{"formula": "Al4InSb2P3", "sg": "Cm, monoclinic", "xc": "PBEsol+D3(BJ)", "energy relative to the composition-weighted average of InAl4Sb5 and InAl4P5 in their Cm forms [meV per atom]": 41.15}